{"compound": "Ti3O5", "space_group": "Cc", "method": "r2SCAN+U", "lowest optical vibration [cm⁻¹]": 151}
{"compound": "Be18Al3CrO24", "space_group": "P-31m", "method": "r2SCAN+U", "lowest optical vibration [cm⁻¹]": 113}